Pb adatom on free-standing 1L 1H-WS₂ with one top-face S atom exchanged for O, adsorbed state reached from the upper face, periodic substrate layer of 81 atoms
functional: r²SCAN+rVV10
highest filled level relative to the vacuum (on the atom's side): -4.19 eV
lowest empty level relative to the vacuum (on the atom's side): -3.88 eV

one gallium atom on an unsupported 1T-ZrS₂ monolayer with two sulfur vacancies, one on each side, at the closest possible distance, as-landed position, N_sheet = 46 with PBC
functional: HSE06+rVV10 on r²SCAN+rVV10 geometries
remark: the spin state depends on the k-mesh
highest filled level relative to the vacuum (on the atom's side): -5.16 eV
lowest empty level relative to the vacuum (on the atom's side): -4.85 eV

lone platinum (Pt) atom on free-standing pristine monolayer 1H-WSe₂, lattice stretched 2% in both in-plane directions, as-landed position, N_sheet = 81 with PBC
functional: HSE06+rVV10 on r²SCAN+rVV10 geometries
highest filled level relative to the vacuum (on the atom's side): -5.57 eV
lowest empty level relative to the vacuum (on the atom's side): -3.79 eV

one Zr atom on free-standing monolayer 1H-MoS2 with a 21.8° tilt boundary of pentagons and heptagons, with Mo-Mo bonds, where it lands, in a periodic sheet of 120 atoms
functional: HSE06+rVV10 on r²SCAN+rVV10 geometries
remark: the cell has a second, opposite boundary
highest filled level relative to the vacuum (on the atom's side): -5.58 eV
lowest empty level relative to the vacuum (on the atom's side): -4.84 eV

one Nb adatom on unsupported monolayer 1H-MoS₂ with both S sites of one vertical column occupied by O, as-landed position, N_sheet = 81 with PBC
functional: HSE06+rVV10 on r²SCAN+rVV10 geometries
highest filled level relative to the vacuum (on the atom's side): -4.75 eV
lowest empty level relative to the vacuum (on the atom's side): -4.04 eV

Y adatom on freestanding 1H-MoS₂ (monolayer) with one Mo atom substituted by Re, as-landed position, N_sheet = 81 with PBC
functional: HSE06+rVV10 on r²SCAN+rVV10 geometries
highest filled level relative to the vacuum (on the atom's side): -4.47 eV
lowest empty level relative to the vacuum (on the atom's side): -3.54 eV